Crystal; System; Functional; Remark; ω_harm [1/cm]
α-cristobalite SiO2(101) slab bearing 4.9 single silanols (≡Si-OH) per square nanometer of surface; "gain peak (mostly the O-H stretch of weakly hydrogen-bonded OH bonded to Si; the lower in wavenumber of 2 such) in the infrared difference spectrum (after less before, reacting groups only, field normal to the surface, 20 cm-1 line width) of the step O-H* + HfCp2Me2 → O-Hf(C5H5)2Me* + CH4, 1.6 nm² surface cell"; r2SCAN+rVV10; "such values missed their lab check in r2SCAN+rVV10; the product may have lower forms"; 3635